Formula; Case; Method; Remark; Activation barrier with respect to the separately adsorbed reactants [eV]
reaction Ni(dmap)2* + O* → Ni(CH3N(CH2)CH2CH(CH3)O)(dmap)* + OH* on Ni(111); dmap: 1-dimethylamino-2-propoxide; r²SCAN+rVV10//rev-vdW-DF2; the same calculation in rev-vdW-DF2 missed its lab check; 1.24
reaction CH2CO* + O* → CHCO* + OH* on the Mo(110) surface; -; optB88-vdW//rev-vdW-DF2; the same calculation in rev-vdW-DF2 missed its lab check; 1.62
conversion of hexafluoroacetylacetonate and NH3 to hexafluoroacetylacetone (enol) and NH2 on rhodium (211) (all species adsorbed); Hhfac: hexafluoroacetylacetone (enol), hfac: hexafluoroacetylacetonate; r²SCAN+rVV10//rev-vdW-DF2; "the same calculation in rev-vdW-DF2 missed its lab check; a lower minimum lies just before the saddle; the slab's lower magnetic state isn't used"; 0.96
Al(N(CH3)2)3 + ScBr3 → Al(N(CH3)2)3Br + ScBr2 (all species adsorbed, Al3Sc(111), Al/Sc termination); -; optB88-vdW//rev-vdW-DF2; the same calculation in rev-vdW-DF2 missed its lab check; 1.20
the reaction MoCl4* + SiI3* → MoCl3* + SiClI3* on Si-terminated Mo3Si(110); -; r²SCAN+rVV10//rev-vdW-DF2; the same calculation in rev-vdW-DF2 missed its lab check; 1.11
Langmuir–Hinshelwood step HCl* + O* → OH* + Cl* on Si-terminated Mo5Si3(110); -; optB88-vdW//rev-vdW-DF2; the same calculation in rev-vdW-DF2 missed its lab check; 0.12
the reaction Ti(CH3CH(CH3)O)(NH2)* + H* → Ti(NH2)* + CH3CH(CH3)OH* on N/Ti-terminated TiN(100); -; optB88-vdW//rev-vdW-DF2; the same calculation in rev-vdW-DF2 missed its lab check; 2.47
adsorbate reaction NH* + O* ⟶ OH* + N* on the (0001) surface of cobalt; -; rev-vdW-DF2; this method missed its lab check; 1.41
Ir(C2H5)(CO)3* + H* → Ir(CO)3* + C2H6* on IrAl(110) (Al/Ir termination); -; RPBE//rev-vdW-DF2; -; 1.00
protonation of adsorbed acac by CH3OH* to form Hacac* and CH3O* on Ru(10-15); Hacac: acetylacetone (enol), acac: acetylacetonate; optB88-vdW//rev-vdW-DF2; "the same calculation in rev-vdW-DF2 missed its lab check; a lower minimum lies just before the saddle"; 0.28
reaction Co(tmeda)Cl* + AlH(CH3)2Cl* → Co(tmeda)(CH3)Cl* + AlH(CH3)Cl* on Al/Co-terminated CoAl(110); tmeda: tetramethylethylenediamine; optB88-vdW//rev-vdW-DF2; "the same calculation in rev-vdW-DF2 missed its lab check; only an estimate, as no saddle converged"; 1.35
reaction CH2CHC* + O* → CH2CC* + OH* on the Ir(211) surface; -; optB88-vdW//rev-vdW-DF2; the same calculation in rev-vdW-DF2 missed its lab check; 1.78
the reaction SiN(CH3)2* + H* → HN(CH3)2* + Si* on Ni-terminated δ-Ni2Si(100) (axes b < a < c); -; rev-vdW-DF2; this method missed its lab check; 1.56
reaction MoCp2* + H* → Mo(Cp)* + CpH* on Mo/Si-terminated tetragonal MoSi2(110); -; RPBE//rev-vdW-DF2; "the saddle is only one stage's, and another may be higher; DFT didn't follow the whole path"; 1.04
RhCl(PF3)2* + AlCl3* → Rh(PF3)2* + AlCl4* on RhAl(110) (Al/Rh termination); -; rev-vdW-DF2; "this method missed its lab check; only an estimate, as no saddle converged; further bonds break past the saddle"; 0.79
surface reaction H2O* + Cl* → HCl* + OH* on the Ru/Si-terminated (110) surface of CsCl-type RuSi; -; RPBE//rev-vdW-DF2; the top lies below the separated reactants or products; 0.30